At the DFT (r2SCAN) level, the AsBeLi (11-20) surface (space group P6_3mc, no. 186) (film thickness 5.8 Å) shows an ionization potential of 4.62 eV.
According to DFT (PBEsol), Ca2PtGe2 (space group C2/m) has a density of states within about 0.4 eV of the Fermi level of 0.425 states/eV per atom.
According to DFT (r2SCAN), the Al3O6Y (100) surface (space group C2/c, no. 15) (film thickness 9.6 Å) has an ionization potential of 5.14 eV.
At the DFT-LDA level, substitutional Sb on the Ir site in L10 IrNb (on 1 of 16 sublattice sites) (remark: doubtful: it includes the strain energy of another functional's geometry) shows a substitution energy of 0.72 eV.
According to HSE12s, a (11-20) surface slab of AgInTi (~9 Å thick, outermost Ag replaced by Mg) has a net moment of 0.57 μB per atom.
At the r²SCAN+rVV10 level, Pt5SSe4Te5 (space group P3m1) shows a lattice constant a of 3.889 Å and a lattice constant c of 25.56 Å.
According to hybrid DFT (HSE06), the (110) surface of MgCo5Ga4 (space group P4/mmm) (6.1 Å film) (remark: doubtful: it includes the strain energy of another functional's geometry) has a surface energy of 0.58 J/m².
At the r²SCAN+rVV10 level, the ilmenite-type Cl3MnNa (10-11) surface (film thickness 21.6 Å) shows a largest spin moment on one atom of 4.582 μB.